{"formula": "CuBi", "sg": "R-3m, #166", "case": "on the lattice of CuIn", "xc": "GGA-PBEsol", "electronic DOS in a window of about ±0.2 eV centered on the Fermi energy [states/eV per atom]": 0.312, "avg. Fermi velocity v_F [10⁵ m/s]": 13.79}
{"formula": "VSn2S6", "sg": "P-3m1, #164", "xc": "LDA (VWN)", "electronic DOS in a window of about ±0.2 eV centered on the Fermi energy [states/eV per atom]": 0.325, "spin polarization around the Fermi energy [%]": 82.95, "max. atomic spin moment m_s [μ_B]": 1.066}
{"formula": "Fe2Co2Ni", "sg": "C2/m, #12", "case": "at 10 GPa", "xc": "GGA-PBEsol", "electronic DOS in a window of about ±0.2 eV centered on the Fermi energy [states/eV per atom]": 0.987, "spin polarization around the Fermi energy [%]": -51.66, "max. atomic spin moment m_s [μ_B]": 2.504}
{"formula": "Hf2CN", "sg": "R-3m, #166", "xc": "vdW-DF-cx", "electronic DOS in a window of about ±0.2 eV centered on the Fermi energy [states/eV per atom]": 0.217, "avg. Fermi velocity v_F [10⁵ m/s]": 9.357}
{"formula": "rock-salt SiC", "sg": "Fm-3m", "xc": "GGA-PBE", "electronic DOS in a window of about ±0.2 eV centered on the Fermi energy [states/eV per atom]": 0.137}
{"formula": "Cd2AsF", "sg": "R3m, #160", "case": "at 2 GPa", "xc": "AM05", "remark": "doubtful", "electronic DOS in a window of about ±0.2 eV centered on the Fermi energy [states/eV per atom]": 0.032}
{"formula": "FeCo2PdB4", "sg": "Pm, #6", "xc": "GGA-PBEsol", "remark": "doubtful", "electronic DOS in a window of about ±0.2 eV centered on the Fermi energy [states/eV per atom]": 0.238}
{"formula": "Sr2TiTaO6", "sg": "P4/mmm, #123", "xc": "r²SCAN", "electronic DOS in a window of about ±0.2 eV centered on the Fermi energy [states/eV per atom]": 0.204}